Computed values

formula; symmetry; case; method; result
CuBe2BS4; I-42m, #121; temperature: 300, bands: hse06, carriers: holes, doping: 19; derived from HSE06 and from r²SCAN's bands fitted to HSE06's (with spin-orbit coupling); calculated band gap with spin-orbit coupling 3.35 eV
Y3InSb4O16; P2/c; -; HSE06; "calculated band gap with spin-orbit coupling 3.77 eV; density 6.21 g/cm³; energy above competing phases 20 meV/atom"
Li2ThN2; P-3m1, #164; temperature: 300, carriers: holes, doping: 19; derived from HSE06 and from r²SCAN's bands with HSE06's correction to the gap (with spin-orbit coupling); calculated band gap with spin-orbit coupling 3.19 eV
YHPo; P-6m2, #187; temperature: 300, bands: hse06, carriers: holes, doping: 19; derived from HSE06 and from r²SCAN's bands fitted to HSE06's (with spin-orbit coupling); calculated band gap with spin-orbit coupling 1.49 eV